Simulation summary

Compound  Symmetry  System  Theory  Calculated direct band gap [eV]
Cd4Hg3S6Se  R3m  at 1 GPa  DFT-HSE06  0.679
GaPSSe$_{3}$  P1, triclinic  -  DFT-HSE06  2.950